First-principles data

| compound | case | theory | remark | result |
|---|---|---|---|---|
| α-Al2O3 | yttrium atom occupying an aluminum lattice site next to a magnesium atom occupying an aluminum lattice site, charge 0, spin 1/2, about C1 symmetry, nucleus: Al with 6 O at 1.80 to 1.99 Å, 1.97 Å from the atom with the most spin | r²SCAN on HSE06 geometries | the sign means little, as η is near 1 | quadrupole coupling eQVzz/h of ²⁷Al 3.73 MHz |
| w-AlN | titanium atom occupying an aluminum lattice site next to a hafnium atom occupying an aluminum lattice site, charge 0, spin 1, about C1 symmetry, nucleus: Al with 4 N at 1.87 to 1.90 Å, 5.32 Å from the atom with the most spin | r²SCAN on HSE06 geometries | - | quadrupole coupling eQVzz/h of ²⁷Al -2.84 MHz; net spin on the atom (in its Voronoi cell) 0.006 electrons |